Calculated properties

Pd on Ru's site in amorphous Ru80P20 (mean over sites) was studied in RPBE on r2SCAN geometries (remark: not checked against measurements; a learned potential made the glass), where its ΔE_sub, reference: bulk Pd, bulk Ru equals 0.14 eV.